First-principles data

According to RPBE//rev-vdW-DF2, HI decomposition (HI* → H* + I*) over F-modified Mo(110) with 10.7 F adatoms per nm² (1.12 nm² cell) (remark: the layer has a lower arrangement that the search missed; the layer rearranges into a higher form than its reference, and a lower one may exist; the saddle is mainly another motion than the bond's breaking; the clean surface's value is doubtful; the top lies below the separated reactants or products) has a transition-state destabilization relative to the clean surface, both energies referenced to the gas (positive = less stable) of 0.18 eV.
According to r²SCAN+rVV10//rev-vdW-DF2, the reaction (CH3)2NNH2* → N(CH3)2* + NH2* on Rh(111) precovered with 7.9 NH per nm² (1.01 nm² cell) (remark: the same calculation in rev-vdW-DF2 missed its lab check on clean surfaces' barriers; the layer rearranges into a higher form than its reference, and a lower one may exist; the slab's lower magnetic state isn't used; it binds differently on the clean surface) has a transition-state destabilization relative to the clean surface, both energies referenced to the gas (positive = less stable) of 1.90 eV.
According to rev-vdW-DF2, the reaction Ti(N(CH3)2)3(Cp)* → Ti(N(CH3)2)2(Cp)* + N(CH3)2* on Si-terminated C54-TiSi2(111) precovered with 3.3 N(CH3)2 per nm² (1.82 nm² cell) (remark: this method missed its lab check on clean surfaces' barriers; it binds differently on the clean surface) has a transition-state destabilization relative to the clean surface, both energies referenced to the gas (positive = less stable) of 1.71 eV.
At the rev-vdW-DF2 level, the reaction Ir(MeCp)(cod)* → Ir(cyclo[CCH2CH2CHCHCH2CH2CH])(MeCp)* + H* on Ir(211) precovered with 1.1 (MeCp) per nm² (1.82 nm² cell, cod: 1,5-cyclooctadiene) (remark: this method missed its lab check on clean surfaces' barriers; it binds differently on the clean surface) shows a transition-state destabilization relative to the clean surface, both energies referenced to the gas (positive = less stable) of 0.54 eV.
According to r²SCAN+rVV10//rev-vdW-DF2, the reaction CH3CH2I* → C2H5* + I* on Ru(0001) precovered with 1.3 dmpd per nm² (1.59 nm² cell, dmpd: 2,4-dimethylpentadienyl) (remark: the same calculation in rev-vdW-DF2 missed its lab check on clean surfaces' barriers; the clean surface's cell may differ in width; further bonds break past the saddle) has a transition-state destabilization relative to the clean surface, both energies referenced to the gas (positive = less stable) of 0.26 eV.
At the r²SCAN+rVV10//rev-vdW-DF2 level, the reaction Co(acac)2* → Co(CH3C(O)CHC(CH2)O)(acac)* + H* on Si-terminated CoSi2(111) precovered with 5.4 Cl per nm² (1.49 nm² cell, acac: acetylacetonate) (remark: the same calculation in rev-vdW-DF2 missed its lab check on clean surfaces' barriers; may be bound too weakly, as this method favours another spin; it binds differently on the clean surface) shows a transition-state destabilization relative to the clean surface, both energies referenced to the gas (positive = less stable) of 0.16 eV.
At the rev-vdW-DF2 level, the reaction ScCp3* + H* → ScCp2* + CpH* on Al/Sc-terminated Al3Sc(111) precovered with 6.9 H per nm² (2.03 nm² cell) (remark: this method missed its lab check on clean surfaces' barriers; the surface itself rearranges; the search may have missed a lower arrangement of the layer; a lower path, on which other bonds change too, may exist; only an estimate, as no saddle converged; the clean surface's cell may differ in width; the clean surface's value is doubtful) shows a transition-state destabilization relative to the clean surface, both energies referenced to the gas (positive = less stable) of 0.96 eV.
According to optB88-vdW//rev-vdW-DF2, the reaction Ni(EtCp)2* → Ni(EtCp)* + (EtCp)* on Ni/Si-terminated NiSi(111) precovered with 2.6 Si per nm² (1.54 nm² cell) (remark: the same calculation in rev-vdW-DF2 missed its lab check on clean surfaces' barriers; DFT didn't follow the whole path; the clean surface's value is doubtful) has a transition-state destabilization relative to the clean surface, both energies referenced to the gas (positive = less stable) of 0.85 eV.
According to optB88-vdW//rev-vdW-DF2, the reaction HCl* → Cl* + H* on Al-terminated Al3Ta(110) precovered with 9.3 C per nm² (1.4 nm² cell) (remark: the same calculation in rev-vdW-DF2 missed its lab check on clean surfaces' barriers; the layer has a lower arrangement that the search missed; the barrier may be far too high, as the path may not begin at the reactant's lowest pose; the surface itself rearranges; the layer rearranges into a higher form than its reference, and a lower one may exist; the search may have missed a lower arrangement of the layer; may include a further rebuilding of the surface) has a transition-state destabilization relative to the clean surface, both energies referenced to the gas (positive = less stable) of 0.18 eV.
At the RPBE//rev-vdW-DF2 level, the reaction Ti(CH3)Cl3* → Ti(CH2)Cl3* + H* on Al-terminated γ-TiAl(110) precovered with 3.7 CH3CH(CH2)CH3 per nm² (1.37 nm² cell) (remark: the barrier may be too high, as the path starts above the reactants' lowest state; the surface itself rearranges; the layer rearranges into a higher form than its reference, and a lower one may exist; may include a further rebuilding of the surface) shows a transition-state destabilization relative to the clean surface, both energies referenced to the gas (positive = less stable) of 2.20 eV.
According to RPBE//rev-vdW-DF2, the reaction SiH3CH3* → CH3* + SiH3* on Si-terminated tetragonal MoSi2(112) precovered with 4.0 PF3 per nm² (1.24 nm² cell) (remark: the layer has a lower arrangement that the search missed; counts from the reactant's rearranged layer; the top may be too high, as its layer is in a higher form than the reactant's; the search may have missed a lower arrangement of the layer; the clean surface was searched harder than the layer; only an estimate, as no saddle converged; it binds differently on the clean surface) has a transition-state destabilization relative to the clean surface, both energies referenced to the gas (positive = less stable) of 0.39 eV.
At the r²SCAN+rVV10//rev-vdW-DF2 level, SiH2Cl2* → SiH2Cl* + Cl* on NbSi2(10-12), Si-terminated, 7.8 CH3 nm⁻² precoverage (1.53 nm² cell) (remark: the same calculation in rev-vdW-DF2 missed its lab check on clean surfaces' barriers; the surface itself rearranges; the layer rearranges into a higher form than its reference, and a lower one may exist; may include a further rebuilding of the surface; it binds differently on the clean surface) shows a transition-state destabilization relative to the clean surface, both energies referenced to the gas (positive = less stable) of 1.43 eV.